First-principles data

r²SCAN run on sodium niobium sulfide NaNbS2 (space group P6_3/mmc) finished: average vibrational frequency of the sodium atoms = 187 cm⁻¹, average vibrational frequency of the niobium atoms = 217 cm⁻¹, average vibrational frequency of the sulfur atoms = 292 cm⁻¹
r²SCAN run on BBaNaO3 (space group C2/m) finished: average vibrational frequency of the sodium atoms = 199 cm⁻¹, average vibrational frequency of the barium atoms = 106 cm⁻¹, average vibrational frequency of the boron atoms = 894 cm⁻¹, average vibrational frequency of the oxygen atoms = 429 cm⁻¹
r²SCAN+rVV10 run on LiClO4·3H2O (space group P6_3mc) finished: average vibrational frequency of the lithium atoms = 372 cm⁻¹, average vibrational frequency of the hydrogen atoms = 1678 cm⁻¹, average vibrational frequency of the chlorine atoms = 646 cm⁻¹, average vibrational frequency of the oxygen atoms = 442 cm⁻¹
r²SCAN+rVV10 run on calcium bismuth oxide Ca4Bi2O (space group I4/mmm) finished: average vibrational frequency of the calcium atoms = 172 cm⁻¹, average vibrational frequency of the bismuth atoms = 76 cm⁻¹, average vibrational frequency of the oxygen atoms = 291 cm⁻¹
r²SCAN run on Li4TlF7 (space group F-43m) finished: average vibrational frequency of the lithium atoms = 444 cm⁻¹, average vibrational frequency of the thallium atoms = 114 cm⁻¹, average vibrational frequency of the fluorine atoms = 260 cm⁻¹
r²SCAN run on LaCuZnP2 (space group P3m1) finished: average vibrational frequency of the lanthanum atoms = 118 cm⁻¹, average vibrational frequency of the copper atoms = 109 cm⁻¹, average vibrational frequency of the zinc atoms = 134 cm⁻¹, average vibrational frequency of the phosphorus atoms = 265 cm⁻¹
r²SCAN+rVV10 run on ytterbium indium selenide YbIn2Se4 (space group Cccm) finished: average phonon frequency ⟨ω⟩ = 119 cm⁻¹, equivalent Debye temperature for the first phonon frequency moment = 229 K, maximum phonon gap = 12 cm⁻¹, zero-point vibrational energy = 22.2 meV/atom, constant-volume specific heat capacity at 298 K = 0.235 J g⁻¹ K⁻¹
r²SCAN run on BCsO8P2Zn (space group P-1) finished: average vibrational frequency of the cesium atoms = 52 cm⁻¹, average vibrational frequency of the zinc atoms = 190 cm⁻¹, average vibrational frequency of the boron atoms = 836 cm⁻¹, average vibrational frequency of the phosphorus atoms = 651 cm⁻¹, average vibrational frequency of the oxygen atoms = 543 cm⁻¹
r²SCAN run on SrS2O7 (space group P-1) finished: average vibrational frequency of the strontium atoms = 130 cm⁻¹, average vibrational frequency of the sulfur atoms = 673 cm⁻¹, average vibrational frequency of the oxygen atoms = 504 cm⁻¹
r²SCAN+rVV10 run on barium sulfide BaS3 (space group P-42_1m) finished: average vibrational frequency of the barium atoms = 84 cm⁻¹, average vibrational frequency of the sulfur atoms = 231 cm⁻¹
r²SCAN run on MgO7P2Sr (space group P2_1/c) finished: average vibrational frequency of the strontium atoms = 130 cm⁻¹, average vibrational frequency of the magnesium atoms = 322 cm⁻¹, average vibrational frequency of the phosphorus atoms = 648 cm⁻¹, average vibrational frequency of the oxygen atoms = 520 cm⁻¹
r²SCAN run on barium gallium oxide Ba4Ga2O7 (space group P2_1/c) finished: average vibrational frequency of the barium atoms = 98 cm⁻¹, average vibrational frequency of the gallium atoms = 249 cm⁻¹, average vibrational frequency of the oxygen atoms = 349 cm⁻¹
r²SCAN+U run on bismuth magnesium manganese oxide Bi2MgMnO6 (space group R3) finished: average vibrational frequency of the bismuth atoms = 97 cm⁻¹, average vibrational frequency of the magnesium atoms = 334 cm⁻¹, average vibrational frequency of the manganese atoms = 341 cm⁻¹, average vibrational frequency of the oxygen atoms = 402 cm⁻¹
r²SCAN run on GeSi (space group P-3m1) finished: average vibrational frequency of the germanium atoms = 197 cm⁻¹, average vibrational frequency of the silicon atoms = 326 cm⁻¹
r²SCAN run on silver zinc tungsten oxide AgZn2WO6 (space group P1) finished: average vibrational frequency of the silver atoms = 146 cm⁻¹, average vibrational frequency of the zinc atoms = 174 cm⁻¹, average vibrational frequency of the tungsten atoms = 180 cm⁻¹, average vibrational frequency of the oxygen atoms = 440 cm⁻¹
r²SCAN+rVV10 run on AlPSSe3 (space group P1) finished: average vibrational frequency of the aluminum atoms = 311 cm⁻¹, average vibrational frequency of the phosphorus atoms = 380 cm⁻¹, average vibrational frequency of the selenium atoms = 141 cm⁻¹, average vibrational frequency of the sulfur atoms = 247 cm⁻¹
r²SCAN+U run on bismuth zinc manganese oxide Bi2ZnMnO6 (space group R3) finished: average vibrational frequency of the bismuth atoms = 98 cm⁻¹, average vibrational frequency of the zinc atoms = 179 cm⁻¹, average vibrational frequency of the manganese atoms = 333 cm⁻¹, average vibrational frequency of the oxygen atoms = 390 cm⁻¹
r²SCAN+rVV10 run on As4CdIn4S (space group R3m) finished: average vibrational frequency of the cadmium atoms = 93 cm⁻¹, average vibrational frequency of the indium atoms = 123 cm⁻¹, average vibrational frequency of the arsenic atoms = 173 cm⁻¹, average vibrational frequency of the sulfur atoms = 230 cm⁻¹
r²SCAN+U run on cesium titanium fluoride CsTiF4 (space group P4/nmm) finished: average vibrational frequency of the cesium atoms = 61 cm⁻¹, average vibrational frequency of the titanium atoms = 315 cm⁻¹, average vibrational frequency of the fluorine atoms = 260 cm⁻¹
r²SCAN run on Zr5Sb4 (space group P63/mcm) finished: average vibrational frequency of the zirconium atoms = 144 cm⁻¹, average vibrational frequency of the antimony atoms = 133 cm⁻¹
r²SCAN run on Pt2AuS4 (space group P2/m) finished: average vibrational frequency of the platinum atoms = 143 cm⁻¹, average vibrational frequency of the gold atoms = 56 cm⁻¹, average vibrational frequency of the sulfur atoms = 300 cm⁻¹
r²SCAN run on intermetallic SrRh2 (space group Fd-3m) finished: average vibrational frequency of the strontium atoms = 128 cm⁻¹, average vibrational frequency of the rhodium atoms = 118 cm⁻¹
r²SCAN run on CuOP2Y2 (space group C2/m) finished: average vibrational frequency of the yttrium atoms = 163 cm⁻¹, average vibrational frequency of the copper atoms = 134 cm⁻¹, average vibrational frequency of the phosphorus atoms = 267 cm⁻¹, average vibrational frequency of the oxygen atoms = 402 cm⁻¹
r²SCAN+rVV10 run on SrZnSb (space group C2/m) finished: average vibrational frequency of the strontium atoms = 110 cm⁻¹, average vibrational frequency of the zinc atoms = 122 cm⁻¹, average vibrational frequency of the antimony atoms = 106 cm⁻¹